First-principles data

Q: What does GW (G₀W₀@r2SCAN) give for a two-dimensional structure of ordered SnSe$_{0.75}$Te$_{0.25}$ (with the lattice vectors of Ge$_4$Se$_3$Te) (remark: doubtful: the cells may differ in a second way, such as a distortion that only some of them made, so their differences needn't come from the stated change)?
A: The calculated band gap is 0.7 eV.

Task: estimate the evGW0@PBEsol result for CB$_4$Cl$_6$O (No. 160) (at 1 gigapascals).
Answer: calculated band gap 7.0 eV

Q: What does PBEsol give for HgPb$_4$Se$_4$Te (No. 107)?
A: The calculated band gap is 0.0 eV.

Q: What does r2SCAN+rVV10 give for AsS2 (C2/m) (on the lattice of SbS2)?
A: The calculated band gap is 1.2 eV.

Task: estimate the rev-vdW-DF2 result for CdClI (No. 11).
Answer: calculated band gap 2.2 eV

Task: estimate the MS-PBEl result for Si$_2$HCl$_5$ (No. 14) (ε_[001] = +1.2%, uniaxial).
Answer: calculated band gap 5.5 eV

Q: What does HISS give for Hg$_3$Be$_2$Se$_4$Te (No. 160)?
A: The calculated band gap is 0.2 eV.

Experimentally, SrSnO3 (perovskite, Pnma) has an optical gap of 4.06 eV.
Task: estimate the PBEsol result for cubic SrSnO$_3$ (remark: doubtful: two programs disagree under PBEsol).
Answer: calculated band gap 1.4 eV

Task: estimate the GAM result for C$_6$Cl$_2$N$_2$S$_4$ (No. 14).
Answer: calculated band gap 0.9 eV

Task: estimate the DD-r2SCANH result for CdTiN$_2$ (No. 156).
Answer: calculated band gap 1.5 eV

Task: estimate the HSE06 result for NaGaCl$_3$Br (No. 8).
Answer: calculated band gap 5.4 eV

Q: What does r²SCAN give for MgY$_2$Ni$_9$ (No. 160)?
A: The calculated band gap is 0.0 eV.

Task: estimate the HSE06 result for indium beta-alumina (InAl$_{11}$O$_{17}$) ((10$\bar{1}$0)-plane biaxial strain: +2%, cell clamped out of plane).
Answer: calculated band gap 4.8 eV

Task: estimate the LMBJ result for BaNa$_2$GeSSe$_3$ (No. 8).
Answer: calculated band gap 2.7 eV

Task: estimate the PBEsol+D3(BJ) result for CO$_2$ (No. 205) (at 0.5 gigapascals).
Answer: calculated band gap 6.8 eV

Q: What does LDA give for GaAlSb2 (P-4m2) (P-4m2 order with 67% unlike pairs)?
A: The calculated band gap is 0.5 eV.